[HISS] Hf2Bi3Sb3 [Cm]: N(E) within ~0.4 eV of EF = 0.375 states/eV per atom, energy of mixing ΔE_mix (reference states: HfBi3 and HfSb3, both in space group Cmcm) = 11.81 meV/atom
[SG4] La3Ga3Al8 [Immm], Pb-on-Ga substitution (Pb_{Ga}) (12-fold site), 1 out of 9: N(E) within ~0.4 eV of EF = 0.384 states/eV per atom
[N12] La3Pd2NiSn3 [P31m], Sb-on-Sn substitution (Sb_{Sn}), 1 out of 9: N(E) within ~0.4 eV of EF = 0.528 states/eV per atom
[HSE12s] HfZr4N5 [I4/mmm]: N(E) within ~0.4 eV of EF = 0.275 states/eV per atom